{"compound": "atomic P adsorbed on Ni/Si-terminated NiSi(111)", "method": "rev-vdW-DF2", "shortest bond from adsorbate P to surface Si [Å]": 2.33, "shortest bond from adsorbate P to surface Ni [Å]": 2.50}